Formula; Symmetry; Method; Result
ZrTe2At2; P-1; r²SCAN+rVV10; "mean Bader charge on zirconium atoms 1.73 e; mean Bader charge on tellurium atoms -0.38 e; mean Bader charge on astatine atoms -0.49 e"
Mg2HgZnSe4; I-42m; r²SCAN+rVV10; "ab-plane hole mass 0.87 m_e; m*h,∥c 1.0 m_e"
Y2PdAu; P21/m; r²SCAN; "ωp 3.83 eV; RMS Fermi velocity 4.86 ×10⁵ m/s; bulk resistivity × electron mean free path 17.5 ×10⁻¹⁶ Ω m²; minimum unscreened plasma frequency 3.12 eV; maximum Drude plasma frequency 4.31 eV; electrical resistivity times electron mean free path (ρ·λ) for transport along the best axis 14.3 ×10⁻¹⁶ Ω m²"
Ca2LaAu3; P4/mmm; r²SCAN; "volume-normalized absorption cross section of a small nanosphere in water (400–700 nm) 38 μm²/μm³; volume-normalized absorption cross section of a small nanosphere in water (700–1350 nm) 4.9 μm²/μm³"
BiGa2Te4; I4/m; r²SCAN+rVV10; total magnetic moment per atom 0.00 μB/atom
Sr3Ni3Ga4; R3m; r²SCAN; "volume-normalized absorption cross section of a small nanosphere in water (400–700 nm) 23 μm²/μm³; volume-normalized absorption cross section of a small nanosphere in water (700–1350 nm) 5.4 μm²/μm³"
SrNi2P2; P4/nmm; r²SCAN; "avg. Bader vol. (Sr) 16.0 Å³; avg. Bader vol. (Ni) 12.6 Å³; avg. Bader vol. (P) 18.1 Å³"
CsRb2AlF6; R-3m; r²SCAN+SOC; "valence-band spin-splitting energy 0.00 meV; VB spin-splitting coefficient α 0.00 eV Å; spin splitting ΔCB 0.00 meV; conduction-band spin-splitting constant α 0.00 eV Å"